At the r²SCAN level, an O atom (bonded to 1 In, 2 Ga and 1 Zn at 1.91 to 2.15 Å) in a-InGaZnO$_4$ (cooling rate 270 K/ps) (no defects, quench #6) (remark: such values missed their lab check; a learned potential made the glass) shows a quadrupole coupling C_Q of ¹⁷O of -2.58 MHz and a field-gradient asymmetry η of 0.54.